First-principles data

CuO in P42/mmc, Ag substituting for Cu, 12.5% Ag by PBE (remark: doubtful: the average over energy may be far from the value at the Fermi level itself, and can even change the other way) => electronic DOS in a window of about ±0.4 eV centered on the Fermi energy 0.567 states/eV per atom
SnPtTe4 in P2/m, neutral Te-on-Pt antisite, 24-atom cell by SCAN => electronic DOS in a window of about ±0.4 eV centered on the Fermi energy 0.417 states/eV per atom
ZrTi3Si8 in Amm2, neutral Zr-on-Ti antisite (site 1 of 2), 36-atom cell by PBE => electronic DOS in a window of about ±0.4 eV centered on the Fermi energy 0.286 states/eV per atom
rock-salt TiC in Fm-3m, neutral C-site vacancy (V_C), 32-atom cell by LDA => electronic DOS in a window of about ±0.4 eV centered on the Fermi energy 0.235 states/eV per atom
Pd in Fm-3m by optB88-vdW (remark: doubtful) => electronic DOS in a window of about ±0.4 eV centered on the Fermi energy 1.566 states/eV per atom
Ru2CoRh3 in P3m1 by PBEsol => electronic DOS in a window of about ±0.4 eV centered on the Fermi energy 1.178 states/eV per atom, near-E_F spin polarization -6.54 %, maximum local spin moment 1.434 Bohr magnetons
L10 ZnPd, substitutional In on the Pd site (In_Pd), 1 in 16 by r2SCAN => electronic DOS in a window of about ±0.4 eV centered on the Fermi energy 0.271 states/eV per atom
Fe in I4/mmm, neutral Fe interstitial (Fe_i), 32-atom cell by PBE (remark: doubtful) => electronic DOS in a window of about ±0.4 eV centered on the Fermi energy 1.269 states/eV per atom, near-E_F spin polarization -0.78 %, total magnetic moment per cell 3.739 Bohr magnetons, maximum local spin moment 1.983 Bohr magnetons